First-principles data

We ran PBE on Sr8Pt3Au5As8 (space group Amm2) and found that its mean distance from Au to its 3 nearest neighbours is 2.588 Å. When Y2AgAuTi4O12 (space group Pm) is calculated with PBEsol, the mean distance from Au to its 3 nearest neighbours is 2.231 Å and the mean distance from Ag to its 3 nearest neighbours is 2.264 Å.